Calculated properties

Calculations on Ca2Rh2Si in C2/c with r²SCAN yield an absorption cross section per unit volume of a small sphere in water from 400 to 700 nm of 18 μm²/μm³ and an absorption cross section per unit volume of a small sphere in water from 700 to 1350 nm of 5.7 μm²/μm³. With r²SCAN, we obtain for BaCuZnP2 in C2/m an absorption cross section per unit volume of a small sphere in water from 400 to 700 nm of 9.5 μm²/μm³ and an absorption cross section per unit volume of a small sphere in water from 700 to 1350 nm of 8.1 μm²/μm³. Calculations on La2Ta2O5Se2 in I4/mmm with r²SCAN yield an absorption cross section per unit volume of a small sphere in water from 400 to 700 nm of 5.7 μm²/μm³ and an absorption cross section per unit volume of a small sphere in water from 700 to 1350 nm of 22 μm²/μm³. With r²SCAN, we obtain for CrMn6Ge6 in P6/mmm an absorption cross section per unit volume of a small sphere in water from 400 to 700 nm of 13 μm²/μm³ and an absorption cross section per unit volume of a small sphere in water from 700 to 1350 nm of 4.9 μm²/μm³.